Calculated properties

r2SCAN with HSE06 band edges predicts that a V_O center in orthorhombic Ba2SiO4 [Pnma] (4c site (0.49, 0.25, 0.58)) (remark: further charges may be stable; From another starting structure this defect rearranged the whole cell, so a lower form exists, its energies are upper limits, and its levels may be wrong) has a zero-phonon line energy E_ZPL for capture of a hole by the defect with charge 0 of 3.26 eV, a Franck-Condon shift dFC for capture of a hole by a center of charge 0 of 1.22 eV, a ⟨ħω⟩ (h⁺ capture, initial q = 0) of 64 meV, a lower bound on the Huang–Rhys factor S for hole capture in charge state 0 of 19.0, a classical NMP hole-capture barrier (initial charge state 0) of 0.85 eV and a PL peak position for radiative hole capture by the 0 charge state of 2.04 eV.
r2SCAN gives the (111) surface plane of Ga5MgO8 [F-43m] (terminated by half a layer of Ga over Mg and, on the other side, terminated by half a layer of Ga over Ga and 3 O) a mean direction-averaged surface stress (tensile positive) of 2.8 N/m.
r2SCAN+rVV10 predicts that CuPdBa2 [R3m] has a layer thickness between outermost atomic planes of 4.01 Å, a monolayer strain on release from the crystal of 0.0 %, a repeat distance per layer in the bulk of 8.29 Å and a closest interlayer contact distance of 4.97 Å.
r2SCAN gives a v_V (q = 0) center in CuPd6V [P4/mmm] (V-rich limit) an unrelaxed E_form of 2.58 eV and a net magnetic moment change Δμ of 1.3 Bohr magnetons.
r2SCAN gives the (001) surface plane of farringtonite Mg3P2O8 (terminated by half a layer of Mg over O) a displacement of surface magnesium atoms away from the middle of the slab of -0.72 Å.
r2SCAN+rVV10 with HSE06 band edges gives a Ga_Be center in BeH4P2O4 [P41212] an unpaired-spin count for q = +1 of 0.00, an unpaired-spin count for q = 0 of 1 and an unpaired-spin count for q = -1 of 0.00.
r2SCAN+rVV10 with HSE06 band edges gives P vacancy in Zn2P2S6 [C2/m] an unpaired-spin count for q = +1 of 0.00, an unpaired-spin count for q = 0 of 1, an unpaired-spin count for q = -1 of 0.00 and an unpaired-spin count for q = -3 of 0.00.
r2SCAN predicts that the (131) surface plane of Ca5SrO6 [C2/m] (terminated by Ca5SrO6 over Ca5SrO6, from the bulk band edges) has an E_vac − E_CBM of 0.1 eV.
r2SCAN+rVV10 with HSE06 band edges predicts that a V_Se center in GaCuTeSe [Cc] (at the chemical potential limit most favorable to the defect) has a charge-state +2 formation energy (EF at the VB maximum) of 2.11 eV, a charge-state 0 formation energy (EF at the VB maximum) of 1.97 eV and a charge-state -2 formation energy (EF at the VB maximum) of 3.72 eV.
r2SCAN+U predicts that the (100) surface plane of NiZnP4O12 [C2/c] (terminated by O (out of PO) over half a layer of Ni, O, P (out of PO) and O) has a local magnetic moment of the topmost Ni atoms of 1.59 Bohr magnetons.
DD-RSH-CAM gives an In_P center in In2Ba3P4 [C2/c] (8f lattice site located at 0.12, 0.33, 0.03) (remark: further charges may be stable) a trap level Et − Ev (−/2−) of 1.68 eV and a trap depth Ec − Et (−/2−) of 0.24 eV.
r2SCAN gives the (001) surface of Ba2CuWO6 [I4/mmm] (ending in half a plane of Ba over O, from the bulk band edges) an E_vac − E_CBM of 1.9 eV.
r2SCAN with HSE06 band edges predicts that a C_N center in BaSi6N8 [Imm2] (Wyckoff position 4d (0, 0.32, 0.14)) has an unpaired-spin count for q = +1 of 0.00, an unpaired-spin count for q = 0 of 1 and an unpaired-spin count for q = -1 of 0.00.
r2SCAN+rVV10 with HSE06 band edges predicts that a Nb_Mo center in MoTe2 [P-6m2] (2h (1/3, 2/3, z) site with z = 0.32) has an unpaired-spin count for q = 0 of 1 and an unpaired-spin count for q = -1 of 0.00.
HSE06 predicts that the (11-1) surface plane of TiMnO4 [P21/c] (terminated by O over MnTiO2, from the bulk band edges) has a valence band maximum below the vacuum level of 8.5 eV.
r2SCAN+rVV10 predicts that ThOBr [R-3m] has a hull distance of 6 meV per atom, a cohesive energy of 6.52 eV per atom, a crystal density of 7.67 g/cm3 and a formation enthalpy with spin-orbit coupling of -2.952 eV per atom.
r2SCAN predicts that the (10-11) surface of Co5Ni [P-62m] (ending in half a plane of Co over Co, Co and Ni) has a surface formation energy of 2.7 J m-2.
r2SCAN predicts that the V_Cu–Mg_Cu pair in cuprite Cu2O has a binding energy of the complex for (Mg_Cu–V_Cu) (q = 0) from Mg_Cu (q = +1) + V_Cu (q = -1) (positive if bound) of 1.94 eV.
HSE06 predicts that the (210) surface plane of ZnGeN2 [P21/c] (terminated by N over GeN (out of ZnGeN2), Zn (out of ZnGe), Ge (out of ZnGe), ZnN (out of ZnGeN2) and N, from the bulk band edges) has an E_vac − E_CBM of 4.5 eV.
r2SCAN gives the (11-1) surface of petedunnite (CaZnSi2O6) [C2/c] (ending in CaO over SiO) a surface formation energy of 1.1 J m-2.
r2SCAN+rVV10 gives the (100) surface plane of CaB2O(OH)6·2H2O [P-1] (terminated by H over O) a surface formation energy of 0.6 J m-2.
r2SCAN gives the (010) surface of Fe5CoGe6 [P2/m] (ending in Fe5CoGe2 over 4 Ge) a work function φ of 5.0 eV.
r2SCAN predicts that the (0001) surface plane of ZnPdPr [P-62m] (terminated by Pr3Pd over Pd2Zn3) has a work function φ of 3.0 eV.
r2SCAN with HSE06 band edges predicts that Au on Ge's site in zinc-blende GeSi [F-43m] (remark: further charges may be stable) has a trap level Et − Ev (0/−) of 0.51 eV, a trap depth Ec − Et (0/−) of 0.58 eV, a trap level Et − Ev (−/2−) of 1.03 eV and a trap depth Ec − Et (−/2−) of 0.07 eV.